Computed values

C [Fd-3m], W on C's site, charge -1, 1 unpaired electron by HSE06 (remark: rough, as its electronic state depends on the k-points; the force constants are rough) → minimum principal value of the onsite force-constant tensor Φii of the tungsten atom 49.3 eV/Å², on-site IFC of W (intermediate axis) 53.5 eV/Å², largest eigenvalue of the on-site force-constant matrix of W 54.5 eV/Å²